When an In atom (bonded to 6 O; 3.40 Å from the defect) (the higher in shift of 2 such) at an O vacancy holding one H (charge +1; as H on metal; the missing O was bonded to 2 In and 1 Ga; nearest metals In at 1.9 Å, In at 2.1 Å, Ga at 2.7 Å, Ga at 3.1 Å and Ga at 3.4 Å) in In-Ga-Zn oxide (amorphous, 3:2:1 metal atomic ratio) is calculated with r2SCAN meta-GGA (remark: not checked against measurements; a learned potential made the glass; without the cell's charged background, about 0.2 eV higher per unit of positive charge; with the core hole its sign may differ), the In 1s BE shift (initial state only) vs. mean In BE of the defect-free film is -0.20 eV and the initial-state indium 1s core-electron binding energy minus that of the same atom without the defect is -0.08 eV.
We ran ωB97X-D3(BJ) on the transition state of the gas-phase protolysis TiH(CH3)Cp2 + H2 → TiH2Cp2 + CH4 (singlet path) and found that its unsigned imaginary frequency νi is 863 cm⁻¹, its r_Ti–H (extra reactant–reactant bond) is 1.76 Å, its Mayer bond order (MBO) of the additional Ti–H bond linking the reactants is 0.31 and its sum of Hirshfeld charges on the atoms of the first reactant is -0.01 e.
We ran r²SCAN+rVV10 on a single Mo adatom on 1.5% biaxially tensile-strained Al(111) (remark: not checked against measurements; functionals disagree on its spin) and found that its Ea for hopping along the fast-diffusion direction is 0.113 eV.
When SiI3CH3* dissociation to CH3* and SiI3* on the Si termination of ZrSi2(021) (c < a < b setting) is calculated with optB88-vdW//rev-vdW-DF2 (remark: the same calculation in rev-vdW-DF2 missed its lab check; the path may rise further; only an estimate, as no saddle converged; further bonds break past the saddle), the energy barrier for the surface reaction from the adsorbed initial state is 0.17 eV and the apparent activation barrier, referenced to the gas-phase reactant is -0.70 eV.
We ran r²SCAN on r²SCAN+rVV10 geometries on a Mo atom (in ClMoO2; bonded to 2 O and Cl, and to Si of the surface) of reacted MoO2Cl2 (split into ClMoO2 (on Si) and Cl (on Si)) on clean silicon (111) surface with its 2×2 adatom–rest-atom reconstruction (areal coverage of 0.65 per square nanometer) (remark: the real surface's full reconstruction is left out; other products may be lower; less sure, as electrons probably drifted into a level that the hole pulls down) and found that its final-state Bader charge of Mo, including the core-hole charge is 0.99 e, its local spin moment of Mo in the presence of the core hole is 0.31 Bohr magnetons and its extra electrons in the adsorbate's Bader volumes with the core hole relative to the ground state (overestimate of charge transfer) is 1.03.
We ran HSE06 hybrid DFT on substitutional C on the Si site near the SiO2/4H-SiC(11-20) interface (2.3 Å into the 4H-SiC from interface 1, at a site bonded to 4 C, Fermi level at the VBM of 4H-SiC, against graphite and Si) (remark: one site in one model; not checked against measurements) and found that its formation energy (q = +1) is 3.90 eV and its formation energy (q = 0) is 3.56 eV.
We ran LAK on r²SCAN geometries on a Ga atom (neighbours O at 1.82, 1.85, 1.85 and 1.92 Å; nearest metal In at 3.01 Å; 4.56 Å from the defect) at an O vacancy with one H 2.4 Å away (charge 0; as H on metal; the missing O was bonded to 2 In, 1 Ga and 1 Zn; the metals nearest to the vacant site are In at 2.0 Å, In at 2.1 Å, Ga at 2.2 Å, Zn at 2.5 Å and Zn at 3.6 Å) in In-Ga-Zn oxide (amorphous, 1:3:2 metal atomic ratio) (remark: not checked against measurements; a learned potential made the glass; the isotropic part lacks core polarization; this form is never the stable one in HSE06) and found that its isotropic average Tr(A)/3 of the ⁶⁹Ga hyperfine tensor is 126 MHz, its smallest-magnitude ⁶⁹Ga A-tensor principal value is 119 MHz, its intermediate-magnitude principal component of the gallium-69 hyperfine interaction is 120 MHz and its largest-magnitude ⁶⁹Ga A-tensor principal component is 138 MHz.
When a single Mo adatom on the Cu(100) surface alloy with 25 at.% Cr in the outermost layer is calculated with transition-state theory on RPBE with PBEsol's prefactor (remark: not checked against measurements; functionals disagree on its spin; the added element's arrangement is assumed), the adatom hop rate per path along the second-easiest diffusion direction at 25 °C is 6.7e-05 s⁻¹, the adatom hop rate per path along the second-easiest diffusion direction at 100 °C is 0.17 s⁻¹, the adatom hop rate per path along the second-easiest diffusion direction at 250 °C is 1300 s⁻¹ and the adatom hop rate per path along the second-easiest diffusion direction at 400 °C is 180000 s⁻¹.
We ran r²SCAN molecular dynamics on a struck B lattice atom in BN [F-43m, cubic] (T = 0 K, N = 184 atoms, CN = 4 (N), PKA direction [0.34 0.92 -1], 49° off the PKA→N bond vector, impact parameter b = 0.6 Å to B 2.5 Å ahead) and found that its maximum PKA displacement at a recoil energy of 27.1 eV is 3.32 Å, its maximum PKA displacement at a recoil energy of 29.7 eV is 3.43 Å, its maximum PKA displacement at a recoil energy of 35.7 eV is 3.56 Å, its maximum PKA displacement at a recoil energy of 42.8 eV is 3.66 Å, its maximum PKA displacement at a recoil energy of 51.4 eV is 3.74 Å and its maximum PKA displacement at a recoil energy of 61.6 eV is 3.82 Å.
When the reaction O-ZnMe* + NH3 → O-Zn(NH2)* + CH4 (co-reactant's ligand exchange; following O-H* + ZnMe2 → O-ZnMe* + CH4; the grafted Zn is bonded to one O of the surface) on (101) surface of α-cristobalite SiO2 with 4.9 Q³ silanols per nm² (1.63 nm² supercell) is calculated with r²SCAN+rVV10, the ΔZPE (adsorbed reactants → transition state) is -0.11 eV, the zero-point vibrational energy (ZPVE) correction to the transition state energy with respect to the isolated reactants is 0.00 eV, the ZPE correction to the pre-reaction adsorption energy is 0.11 eV and the vibrational zero-point energy of the separated products relative to the separated reactants is 0.01 eV.
We ran r²SCAN+rVV10 on the etch step CH3F(g) → CH3 (on 1 As) + F (on 1 Ga) (CH3F breaking its C-F bond) on pristine GaAs(110) (1.35 nm² surface cell) (remark: not checked against measurements) and found that its Ea (from the adsorbed state) is 0.65 eV, its transition-state energy minus the sum of the isolated reactant energies is 0.20 eV, its activation energy of the reverse reaction is 1.73 eV and its overall energy barrier (largest rise from any state to a later one) is 0.65 eV.
We ran r²SCAN+rVV10//rev-vdW-DF2 on Al(CH3)2* → Al(CH3)* + CH3* on the Al/Co-terminated CoAl(110) surface with 14.3 preadsorbed Al atoms/nm² (surface cell area 0.91 nm²) (remark: this method puts whole depositions too far uphill; an adsorbed state may be short-lived; the slab's lower magnetic state isn't used) and found that its ΔE of reaction with adsorbates at infinite separation is -1.12 eV.
We ran HSE06 (partly with r²SCAN force constants) + T-matrix on an Ag substitutional on C in 3C-SiC (charge state +3) (remark: not checked against measurements; the defect's scattering is probably a little low; a charged defect's resonance can depend on the cell's size; from a small supercell, whose images affect the defect strongly) and found that its first (lowest) phonon-scattering resonance frequency, from phase shifts, whether sharp or broad is 1.8 THz.
When solid Pd(C8H8F6NO2)2 (C8H8F6NO2 has SMILES COCCN=C(C=C([O-])C(F)(F)F)C(F)(F)F) (ordered representation of a disordered molecular crystal, in space group P-1, primitive cell containing 2 formula units) is calculated with PBE0-D4//rev-vdW-DF2 (remark: the same calculation in rev-vdW-DF2 missed its lab check on differences between like compounds), the subl. enthalpy (298 K) is 112.3 kJ/mol.
When ZrO2 [Pca21, orthorhombic] (polar orthorhombic structure with a > c > b, pulled along [001], all other stress components relaxed to zero) is calculated with RPBE (remark: the same calculation in r2SCAN missed its lab check; the functionals may not fail in the same way; the crystal gives way abruptly), the theoretical tensile strength, taken at the first true-stress peak is 12.1 GPa.
When the etch step *Ni + *I → NiI(g) (the Ni is an adatom, and takes I from the terrace) on Ni(111) with 1.2×10¹⁴ I/cm² on its terrace (0.83 nm² surface cell) is calculated with transition-state theory on rev-vdW-DF2//r²SCAN+rVV10 (remark: not checked against measurements; the products lie above the transition state), the log10 of the rate constant of the barrier-crossing step at 25 °C, with k in s⁻¹ is 10.6, the log10 of the rate constant of the barrier-crossing step at 250 °C, with k in s⁻¹ is 11.4 and the log10 of the rate constant of the barrier-crossing step at 600 °C, with k in s⁻¹ is 11.8.
When a Mo atom (bonded to O and 4 Cl, and to N and Ta of the surface) of intact adsorbed MoOCl4 on distorted, bare (100) slab of cubic TaN (areal coverage of 0.65 per square nanometer) is calculated with RPBE ΔSCF on r²SCAN+rVV10 geometries (remark: not checked against measurements; the thin slab distorts; the surface is metastable, as it has a lower form; partly dissociated, with a bond stretched by over 18%; the slab is probably too thin, so it may be 0.4 eV off; at best metastable, as a reacted form is lower; less sure for a transition metal in a compound), the work-function-corrected Mo 3d5/2 binding-energy shift (φ of the adsorbate-free surface added) relative to Mo coordinated by O and 4 Cl in the free MoOCl4 molecule is -8.01 eV.
When a Hf–Ca defect pair (Hf_Al–Ca_Al) in wurtzite AlN (charge +1, spin 1/2, about C1 symmetry, nucleus: N with 3 Al at 1.90 to 1.94 Å and 1 Ca at 2.19 Å, with the most spin) is calculated with PBEsol on HSE06 geometries, the ¹⁴N isotropic hyperfine coupling constant is 15.7 MHz, the ¹⁴N dipolar HFCC A_dip (A∥ = A_iso + 2A_dip) is 25.5 MHz, the CQ(¹⁴N) is 3.15 MHz and the spin density integrated over the atom's Voronoi cell is 0.538 electrons.
When diffusion of the pair of substitutional S and a vacancy on Si sites along the coincidence interface of tetragonal WSi2(110) with Ti-terminated TiN(111) (periodic interface cell with 4:9 surface cells, 0.2° between the lattices, TiN strain 1.2% × 0.4%) is calculated with RPBE (remark: the same calculation in r2SCAN missed its lab check; an idealized interface), the migration barrier along [-111] is 3.21 eV, the activation energy for in-plane migration normal to [-111] is 3.21 eV, the migration barrier along the easiest direction, referenced to bulk is 2.04 eV and the migration barrier in the easiest direction minus the bulk's, plus the segregation energy is 0.20 eV.
When a Si atom (bonded to 4 O at 1.61 to 1.66 Å; 3.8 Å from the defect's centre; 0.8 Å into the amorphous SiO2 from the interface) at interstitial O (charge 0; 1.8 Å into the amorphous HfO2 from the interface) in a stack of bilayer of a-HfO2 on top of a-SiO2 is calculated with r²SCAN ΔSCF on HSE06 geometries (remark: atoms' shifts narrowly missed their lab check; one small model of the interface; includes a wider rearrangement of the stack; atoms move off their sites; the frozen core made Si's shifts 12% too large in test molecules), the Si 2p chemical shift from the average binding energy in the bulk-like region of the amorphous SiO2 in the absence of the defect is 0.18 eV.
When EtSH adsorbed on hydroxylated MgO(111), with 13.1 bridging OH per nm² (non-dissociative adsorption, θ = 1.09 nm⁻²) is calculated with HSE06-D3//r²SCAN+rVV10 (remark: not checked against measurements), the adsorption energy, defined as E(adsorbate/surface) − E(surface) − E(free adsorbate) is -0.55 eV.
We ran LAK with a full core hole on r²SCAN geometries on an O atom (neighbours Ga at 1.87 Å (which has 5 O), In at 2.07 Å (6 O), In at 2.07 Å (5 O)) in amorphous In-Ga oxide (In:Ga = 2:1) (defect-free, quenched sample 8, 1 eV broadening, energy scale calibrated to ZnO's measured peak) (remark: such values missed their lab check; a learned potential made the glass) and found that its photon energy at which the O K-edge absorption cross section first reaches 0.25 Mb is 532.18 eV, its centroid energy of the O K-edge absorption spectrum between 528 and 548 eV is 538.89 eV, its O K-edge XANES peak energy (peak 1 of 3) is 534.1 eV, its energy of the 2nd of 3 maxima in the oxygen K-edge X-ray absorption spectrum is 540.8 eV and its O K-edge photoabsorption peak location (no. 3 of 3) is 544.9 eV.
We ran r²SCAN + harmonic transition-state theory on one oxygen atom introduced into the amorphous WSi2 structure (averaged over structural models, excluding tunneling) (remark: not checked against measurements; the glass itself settled at a site, which makes this unsure; the glass itself settled at a saddle, which makes this unsure; for H in metallic glasses such barriers are mostly above the measured ones; a learned potential made the glass; may be off by several orders of magnitude) and found that its decadic logarithm of the 25 °C diffusion constant in m²/s is -50.3, its decadic logarithm of the 100 °C diffusion constant in m²/s is -41.5 and its decadic logarithm of the 400 °C diffusion constant in m²/s is -26.0.
We ran r2SCAN meta-GGA on interstitial N in bixbyite In2O3 [Ia-3] (net spin 1 μB at charge +4 and 0 μB at charge +3, in a metastable form at charge +3) (remark: the same atoms are lower as another defect; one charge would lose its carrier to a band; such values missed their lab check) and found that its ħω_eff, charge state q = +4, along the +4/+3 configuration coordinate is 30 meV, its E(q = +3, Req of q = +4) − E(q = +3, Req of q = +3) is 1.54 eV, its S (q = +3, from the q = +4 geometry) is 37 and its ħω_eff, charge state q = +3, along the +4/+3 configuration coordinate is 38 meV.
When initially bare rutile TiO2(110), after replacing 7.8 O per nm² by S (1.15 nm² surface cell) is calculated with RPBE//r²SCAN+rVV10 (remark: sensitive to the slab's thickness), the change in vacuum level on surface modification, aligned to the potential in the slab interior is 0.63 eV.
When a Cl atom (in BCl2; bonded to B, and to 2 W of the surface) of the adsorbed product of the step BCl3 → BCl2* + Cl* on clean W(110) surface (areal coverage of 0.88 per square nanometer) is calculated with RPBE ΔSCF on r²SCAN+rVV10 geometries (remark: not checked against measurements; the product may have lower forms), the Cl 2p3/2 BE shift (after adding the work function of the surface without adsorbates, reference: Cl attached to B in BCl3 vapor) is -2.13 eV.
We ran HSE06+D3(BJ) on a W vacancy near the interface of amorphous Al2O3 on monolayer WSe2 (3.2 Å into the 2D WSe2 monolayer from interface 2, 6 Se nearest neighbours) (remark: one site in one model; the carrier is trapped on other atoms nearby) and found that its total spin magnetisation in charge state -1 is 1 Bohr magnetons, its shortest Se-Se distance across the vacancy in charge state -1 is 3.20 Å and its max. Hirshfeld spin per atom (W, q = -1) is 0.27 Bohr magnetons.
When the band of the antisymmetric Hf-O stretch of O bonded to three Hf (mixed with the symmetric Hf-O stretch of OH bonded to two Hf; the 3rd highest in wavenumber of 3 such; one mode per cell) at the reacting site after the step O-H* + HfCl4 → O-HfCl3* + HCl on hydroxylated monoclinic HfO2(001) slab carrying 7.6 bridging OH groups per square nanometer (cell area 1.1 nm²) is calculated with DFT (PBEsol) (remark: such values missed their lab check in r2SCAN+rVV10; the product may have lower forms; less sure, as it couples to atoms that were held), the harmonic normal-mode frequency is 490 cm⁻¹.
When the gas-phase exchange reaction of (TMEDA)NiCl2 with SiH(CH3)3 yielding (TMEDA)NiHCl and SiCl(CH3)3 (tmeda: tetramethylethylenediamine) is calculated with transition-state theory with Eckart tunneling on ωB97M-V//ωB97X-D3(BJ) (remark: not checked against measurements), the log₁₀ reaction probability per collision (100 °C, high-pressure limit) is -18.3, the log₁₀ reaction probability per collision (200 °C, high-pressure limit) is -15.9, the log₁₀ reaction probability per collision (300 °C, high-pressure limit) is -14.3 and the log₁₀ reaction probability per collision (400 °C, high-pressure limit) is -13.1.
We ran r²SCAN ΔSCF on an In atom (with a share of the trapped electrons; neighbours O at 2.18, 2.20, 2.27 and 2.34 Å; nearest metal Zn at 2.80 Å; 4.44 Å from the defect) at interstitial H (charge -1; as a hydroxyl; nearest metals Zn at 2.3 Å, Zn at 2.3 Å, Zn at 2.5 Å, Zn at 2.6 Å and Zn at 2.8 Å) in In-Ga-Zn oxide (amorphous, 2:1:3 metal atomic ratio) (remark: not checked against measurements; a learned potential made the glass; metals trap two of the electrons, and in HSE06 such forms are almost never as stable as charge +1; includes a lasting rearrangement of the glass; without the cell's charged background, about 0.2 eV higher per unit of positive charge) and found that its ΔEB(In 3d) with respect to the pristine-film In average is -0.13 eV.
We ran DD-RSH-CAM on Bi on Ta's site in Ta3N5 [Cmcm] (on the 4c site with 6 N neighbours at a mean 2.08 Å) (remark: spin-orbit coupling matters here, and is left out) and found that its transition level (+4/0) above Ev is 0.71 eV, its transition level (+4/0) below Ec is 1.60 eV, its transition level (0/-2) above Ev is 1.45 eV and its transition level (0/-2) below Ec is 0.86 eV.
We ran HSE06 hybrid DFT on a vacancy–Al defect pair (Va_Zn–Al_Zn) in InGaZnO4 [P2/m, monoclinic] (no cation disorder, net spin moment per supercell 1 μB in charge state 0 and 0 μB in charge state -1) (remark: one charge is never the lowest (negative U); such values missed their lab check) and found that its E(q = 0, Req of q = -1) − E(q = 0, Req of q = 0) is 0.83 eV, its S (q = 0, from the q = -1 geometry) is 29, its ħω_eff, charge state q = 0, along the 0/-1 configuration coordinate is 22 meV, its E(q = -1, Req of q = 0) − E(q = -1, Req of q = -1) is 1.41 eV, its S (q = -1, from the q = 0 geometry) is 40 and its ħω_eff, charge state q = -1, along the 0/-1 configuration coordinate is 32 meV.